Simulation summary

At the r2SCAN level, intermetallic PdAuNiSn2 (11-20) (space group P3m1) (8.7 Å thick) (remark: doubtful) shows a N(E) within ~0.2 eV of E_F of 0.496 states/eV per atom.
According to TM, a neutral Ga-on-P antisite (Ga_P) in Ga4Al2PAs5 (space group R3) (48-atom host supercell, chemical potentials taken from the elemental phases) (remark: doubtful: it includes the strain energy of another functional's geometry) has a defect formation enthalpy ΔH_f of 2.43 eV.
At the HSE06 level, the (11-20) surface of FrCrSe2 (space group R3m) (7.7 Å film) shows a computed E_gap of 0.96 eV.
At the HSE06 level, the (010) face of magnesium niobium oxide (Mg2Nb2O7) (space group C2/m) (8.7 Å thick) shows a computed E_gap of 5.39 eV.
According to PBEsol, the (101) surface of Hf4GeSi (space group P4/mcc) (6.1 Å film) has a work function of 3.51 eV.
According to r2SCAN, TiNb5Mo6 (space group Immm) has a formation energy per atom of -0.12 eV atom⁻¹.
At the HSE06 level, intermetallic RhPt3 (11-20) (space group R-3m) (8.2 Å thick) shows a work function of 5.33 eV.
At the PBEsol level, hexagonal Laves phase NbCr2 shows a N(E) within ~0.4 eV of E_F of 1.121 states/eV per atom.
According to HISS, the (110) surface of β-Co2As2O7 (space group C2/m) (5.0 Å film) has a computed E_gap of 4.97 eV.
At the MACE-MPA-0 (machine-learned potential) level, a neutral O vacancy (V_O) (next to 4 Li and 2 Np) in lithium neptunium oxide (Li4NpO5) (space group I4/m) (30-atom host supercell, chemical potentials taken from the elemental phases) shows a defect formation enthalpy ΔH_f of 5.29 eV.
At the r2SCAN level, tantalum cobalt aluminum antimonide (Ta2Co2AlSb) (space group I-42d) shows an a of 5.818 angstrom, a lattice parameter c of 11.63 angstrom, a density ρ of 10.61 g cm⁻³, a mean nearest-neighbor separation of 2.482 angstrom and a shortest nearest-neighbor distance of 2.463 angstrom.
According to rVV10, a P substitutional on Se (P_Se) (site 2 of 3) in Pt5Se6Te4 (space group P-1) (1 in every 12 substituted) has an a of 3.945 angstrom, a lattice parameter b of 6.620 angstrom, a lattice parameter c of 14.54 angstrom, a ⟨d⟩ from the doped site to its 3 NNs of 2.448 angstrom and a volumetric strain based on volume per atom of -0.770 %.
At the optB86b-vdW level, a (11-20)-oriented film of hafnium telluride (HfTe) (around 7 Å in thickness) shows an ionization potential (IP) of 3.88 eV.
According to PET-MAD-S 1.6 (machine-learned potential), a Ge substitutional on Ga (Ge_Ga) (12-fold site) in intermetallic SrCoGa5 (space group P4/mmm) (1 in every 20 substituted) has a substitutional energy of -0.07 eV.
At the r2SCAN level, Ba2PrSbO6 (space group R-3) shows a computed E_gap of 1.13 eV.
At the HSE06 level, intermetallic NbNiAl2 (110) (space group P4/mmm) (8.0 Å thick) shows a computed E_gap of 0.00 eV.
At the EV93 level, a neutral Zn vacancy (V_Zn) (site 1 of 2) in potassium zinc oxide (K2Zn3O4) (space group C2/c) (simulation box of 36 atoms) (remark: doubtful: the moment doesn't fit the electron count, so bands are partly filled on this k-mesh) shows a net spin magnetisation per cell of 1.875 Bohr magnetons and a largest atomic spin magnetic moment of 0.159 Bohr magnetons.
At the PBEsol level, a (100)-oriented film of intermetallic FePt8 (thickness ≈ 8 Å, indexed as {110} in the underlying cubic cell, Cu substituted for the outermost Pt) shows a work function of 4.77 eV.
At the mTASK level, CuPS (space group Pnma) shows a N(E) within ~0.4 eV of E_F of 0.036 states/eV per atom.
According to PBEsol, YCr6Ge6 (space group P6/mmm) has a volume of 13.9 Å3/atom.
According to PBEsol, a Ta substitutional on Y (Ta_Y) (14-fold site) in intermetallic Y5Ir3 (space group P63/mcm) (1 in every 20 substituted) has a N(E) within ~0.4 eV of E_F of 0.740 states/eV per atom.
At the LAK level, a neutral Hf vacancy (V_Hf) in magnesium hafnium oxide (Mg2HfO4) (space group Fd-3m) (28-atom host supercell, chemical potentials taken from the elemental phases) (remark: doubtful: it includes the strain energy of another functional's geometry) shows a defect formation enthalpy ΔH_f of 15.31 eV.
At the SevenNet-l3i5 (machine-learned potential) level, a Pt substitutional on Ir (Pt_Ir) in RhIrB2O6 (space group R-3) (1 in every 4 substituted) shows a substitutional energy of 0.64 eV.
At the PBEsol+DMFT level, a Cd substitutional on Zn (Cd_Zn) in Cr4ZnC2P (space group P-6m2) (1 in every 4 substituted) shows a long-time d-shell moment in the paramagnet (maximum over sites) of 0.572 Bohr magnetons and a highest instantaneous on-site magnetic moment of the d electrons of 2.067 Bohr magnetons.